Within r²SCAN+rVV10 with HSE06 band edges, Te2O5 (10-1) (P2_1) grown on BaSe3 (101) (P-42_1m) is found to have a valence offset (film less substrate) of -2.42 eV and a conduction offset (film less substrate) of -0.94 eV.
Within r²SCAN+rVV10, the LiCl (100) (Fm-3m)/BaTiO3 (100) (Amm2) interface is found to have a work of separation of 0.63 J/m², a shortest distance across of 1.99 Å and an interface dipole of 0.54 eV.
Within r²SCAN+rVV10, the PrOCl (001) (P4/nmm)/Ga2AsP (100) (P-4m2) [zincblende (110)] interface is found to have a work of separation of 0.19 J/m², a shortest distance across of 3.37 Å and an interface dipole of -0.02 eV.
Within r²SCAN+rVV10, Pm-3m HoHg(100) on I41/amd Mo2N(100) is found to have a work of separation of 3.21 J/m², a shortest distance across of 2.29 Å and a contact potential of -0.62 eV.